Formula	System	Method	Remark	net Hf growth per cycle at 400 °C [atoms/nm²]	net Si growth per cycle at 400 °C [atoms/nm²]
thermal ALD of HfSi on Si-terminated HfSi(210) (axes b < c < a) from HfCp2Cl2, then Si3H8	doses: 10 Pa for 2 s then 100 Pa for 10 s, with 5 s purges	a mean-field microkinetic model on optB88-vdW//rev-vdW-DF2 (worse than guessing on published processes)	this model missed its lab check; the model has no sink for the precursor's carbon, so any that stays limits growth; no growth of HfSi, with solid C favoured; that may be false, as this functional puts deposition too far uphill	0.00	0.00